First-principles data

Crystal & Symmetry & Case & Theory & Remark & Result & expt. \\
\hline
Ca-Sc-Pd compound CaSc$_4$Pd$_5$ & No. 123 & (110) surface, 4.7 Å thick & r2SCAN meta-GGA & - & surface energy γ 1.14 J/m2 & - \\
Zr2O & P42/mnm & - & MACE-MPA-0 (machine-learned potential) & - & mean atomic volume 16.5 Å³ per atom & - \\
L12 CoPt$_3$ & - & Zn at the Co position, on 1 of 8 sublattice sites & HSE06 hybrid DFT & doubtful: it includes the strain energy of another functional's geometry & energy of substitution -0.11 eV & - \\
barium copper bismuth oxide (Ba$_2$Cu$_3$BiO$_6$) & No. 123 & - & DFT-LDA & - & theoretical bandgap 0.00 eV & - \\
Sr-Ca-Al-Sn compound Sr$_3$Ca$_2$Al$_5$Sn & No. 187 & Cd at the Ca position, 16.7% Cd substitution & r2SCAN meta-GGA & - & N(E) within ~0.4 eV of E$_F$ 0.410 states/eV per atom & - \\
Sc$_5$GeTe$_4$ (100) surface & No. 87 & 18.2 Å thick & r²SCAN+D3(BJ)-ATM+SOC & - & N(E) within ~0.2 eV of E$_F$ 0.548 states/eV per atom & - \\
platinum zinc arsenide (Pt$_5$ZnAs) & No. 123 & - & DFT (PBEsol) & - & N(E) within ~0.4 eV of E$_F$ 0.466 states/eV per atom & - \\
LiBaGaP2 & C2/m & - & r2SCAN meta-GGA & - & theoretical bandgap 0.83 eV & - \\
indium aluminum arsenide (In$_2$AlAs$_3$) & No. 36 & - & N12-SX & - & theoretical minimum direct band gap 1.269 eV & - \\
Ba$_2$V$_2$Ni$_2$AsP$_3$ & No. 5 & - & SOGGA & doubtful: it includes the strain energy of another functional's geometry & ΔH$_{mix}$ relative to BaVNiP$_2$ (I$\bar{4}$m2) and BaVNiAs$_2$ (I$\bar{4}$m2) 1.630 meV atom⁻¹ & - \\
CuNiSbS$_3$ (010) surface & No. 19 & 3.7 Å thick & r²SCAN+SOC & - & valence band maximum below the vacuum level 5.33 eV & - \\
Pt7ZnCu & P312 & - & PET-OMAD-S (machine-learned potential) & - & B$_0$ 237 GPa & - \\
SC16 GaAs & No. 205 & Sc at the Ga position, on 1 of 16 sublattice sites & r²SCAN0 & - & theoretical width of the largest electronic gap close to E$_F$ 1.118 eV; theoretical energy of the lowest unoccupied state relative to the highest occupied state 1.118 eV & undoped GaAs (F-43m): band gap 1.42 eV (300 K, bulk) \\
Mn-Co-Al compound Mn$_2$CoAl & No. 216 & Ga at the Mn position (next to 4 Co and 4 Mn), on 1 of 16 sublattice sites & r²SCAN+rVV10 & - & total magnetic moment per cell 60 μB; largest atomic spin magnetic moment 3.628 μB & - \\
RuIr6Ni & P4/mmm & neutral Ir-on-Ni antisite, 32-atom cell, from the pure elements & optPBE-vdW & doubtful: it includes the strain energy of another functional's geometry & formation enthalpy 0.12 eV & - \\
Mg5Y & P4/mmm & (101) surface, 16.7 Å film & HISS & doubtful: it includes the strain energy of another functional's geometry & surface energy γ 0.94 J/m2 & - \\
Ta-Pt compound TaPt$_2$ & No. 71 & neutral H interstitial, supercell of 27 atoms & WC & - & N(E) within ~0.4 eV of E$_F$ 0.494 states/eV per atom & - \\
Y2Pd4ZnSi3 & P-4m2 & Ag substituting for Zn, 1 in 4 & r2SCAN meta-GGA & - & a-axis lattice constant 4.166 Å; unit-cell parameter c 10.04 Å; average of the 4 shortest interatomic distances from the doping site 2.600 Å; change in average atomic volume 0.711 % & - \\
Nb₂WCN₂ & No. 187 & sulfur dopant on a nitrogen site (SN), 1 in 8 & r2SCAN meta-GGA & - & N(E) within ~0.4 eV of E$_F$ 0.244 states/eV per atom & - \\
nickel aluminum germanide (Ni$_2$AlGe$_3$) & No. 20 & - & DFT (PBEsol) & - & enthalpy of formation -0.36 eV atom⁻¹ & - \\
Fe-Co compound Fe$_5$Co$_7$ & No. 156 & - & DFT (PBEsol) & doubtful & a-axis lattice constant 2.444 Å; unit-cell parameter c 23.86 Å & - \\
titanium tin bismuth nitride (Ti$_4$SnBiN$_2$) & No. 187 & - & r²SCAN+SOC & - & mean atomic volume 15.0 Å³ per atom & - \\
MgZn4O5 & Immm & Al substituting for Zn (site 1 of 2), 1 in 20 & r2SCAN meta-GGA & - & energy of substitution -2.08 eV & - \\
Mo-Ir compound MoIr$_5$ & No. 12 & (100) surface, 12.2 Å thick & HSE06 hybrid DFT & - & theoretical bandgap 0.00 eV & - \\